DFT results

crystal & system & functional & remark & result \\
\hline
bare α-quartz SiO2(0001), closed by siloxane bridges & band of the Hf-Cl stretch of Cl bonded to Hf (one mode per cell) at the reacting site after the step HfCl4 → HfCl3* + Cl*, 1.4 nm² cell & rev-vdW-DF2 & the product may have lower forms & d$_{avg}$ of the bonds involved in the stretching mode 2.311 Å \\
otherwise H-terminated Si$_{0.5}$Ge$_{0.5}$(001)-(2×1) & band of the antisymmetric Si-H stretch of SiH3 bonded to Si (4 modes per cell) at the reacting site after the step Si2H6(g) → SiH3* + SiH3* (at the two atoms of one dimer (bare Si and bare Si)), cell area 2.5 nm² & PBEsol & the product may have lower forms & d$_{avg}$ of the bonds involved in the stretching mode 1.501 Å \\
pristine Ru(0001) & band of the antisymmetric Ru-O stretch of O bonded to three Ru (4 modes per cell) at the reacting site after the step O2 → O* + O* (O2 dissociates at its O-O bond), cell area 1.0 nm² & PBEsol & the product may have lower forms & d$_{avg}$ of the bonds involved in the stretching mode 1.991 Å \\
Si(100)-(2×1)-H phase with all dimers doubly occupied as H–Si–Si–H & band of the antisymmetric C-H stretch of CH3 bonded to Al (4 modes per cell) at the reacting site after the step Si-H* + AlMe3 → Si-AlMe2* + CH4, cell area 1.2 nm² & r2SCAN+rVV10 & the product may have lower forms & d$_{avg}$ of the bonds involved in the stretching mode 1.096 Å; bond-parallel Cartesian force constant k$_∥$ between the two bonded atoms 29.8 eV/Å² \\
hydroxyl-terminated α-Al$_2$O$_3$(0001) (15.3 μ-OH/nm²) & band of the Si-H stretch of SiH2 bonded to Cl and O (2 modes per cell) at the reacting site after the step O-H* + SiH2Cl2 → O-SiH2Cl* + HCl, cell area 1.4 nm² & r2SCAN+rVV10 & the product may have lower forms & d$_{avg}$ of the bonds involved in the stretching mode 1.477 Å; bond-parallel Cartesian force constant k$_∥$ between the two bonded atoms 16.8 eV/Å² \\
Ge(100)-2×1 saturated with one OH and one H per dimer (OH groups aligned on one side of the row) & band of the antisymmetric C-H stretch of CH2 bonded to C and N (2 modes per cell) at the reacting site after the step O-H* + Hf(NEtMe)4 → O-Hf(NEtMe)3* + HNEtMe, cell area 1.3 nm² & r2SCAN+rVV10 & the product may have lower forms & d$_{avg}$ of the bonds involved in the stretching mode 1.104 Å; bond-parallel Cartesian force constant k$_∥$ between the two bonded atoms 26.5 eV/Å² \\
(0001)-oriented β-Si$_3$N$_4$ with 6.0 NH$_2$ and 6.0 NH surface species per nm² & band of the antisymmetric N-H stretch of hydrogen-bonded NH2 bonded to Si (the higher in wavenumber of 2 such; one mode per cell) at the reacting site after the step N-MoF5* + NH3 → N-MoF4(NH2)* + HF (earlier: MoF6 binds at N-H and loses F as HF; one surface proton had also moved), cell area 1.5 nm² & r2SCAN+rVV10 & the product may have lower forms & d$_{avg}$ of the bonds involved in the stretching mode 1.006 Å; bond-parallel Cartesian force constant k$_∥$ between the two bonded atoms 43.4 eV/Å²; d(H···N) 2.33 Å \\
hydroxylated monoclinic HfO2(001), with 7.6 bridging OH per nm² & band of the antisymmetric Hf-O stretch of O bonded to three Hf (mixed with the bend of OH bonded to three Hf; skeletal bend at Hf bonded to three Cl and three O; the 2nd highest in wavenumber of 3 such; one mode per cell) at the reacting site after the step O-H* + HfCl4 → O-HfCl3* + HCl, 1.1 nm² cell & PBEsol & the product may have lower forms & d$_{avg}$ of the bonds involved in the stretching mode 2.048 Å \\
a-Si$_2$N$_2$O with 1.7 NH$_2$, 3.4 OH and 3.4 NH surface sites per nm² & band of the O-H stretch of OH bonded to Si (the lower in wavenumber of 2 such; one mode per cell), cell area 1.2 nm² & PBEsol & one small patch, and a learned potential made the glass & d$_{avg}$ of the bonds involved in the stretching mode 0.985 Å \\
AlN(10$\bar{1}$0) with 1 ML NH$_2$ atop surface Al and 1 ML H atop surface N (one per site) & band of the N-C stretch of CH3 bonded to N (the 3rd highest in wavenumber of 3 such; 2 modes per cell) at the reacting site after the step N-H* + Hf(NEtMe)4 → N-Hf(NEtMe)3* + HNEtMe, cell area 0.9 nm² & PBEsol & the product may have lower forms & d$_{avg}$ of the bonds involved in the stretching mode 1.454 Å \\
Ir(111), with a quarter layer of O in fcc hollows (2×2) & band of the symmetric Ir-O stretch of O bonded to three Ir (4 modes per cell), cell area 1.0 nm² & r2SCAN+rVV10 & - & d$_{avg}$ of the bonds involved in the stretching mode 2.036 Å; bond-parallel Cartesian force constant k$_∥$ between the two bonded atoms 9.2 eV/Å² \\